Computed values

Task: estimate the PET-MAD-S 1.6 (machine-learned potential) result for ordered Rb0.5K0.5TlBr1.5Cl0.5 (#6).
Answer: transverse elastic wave velocity in the polycrystal 1.242 km s⁻¹ and Debye temperature from elastic wave velocities 124.2 K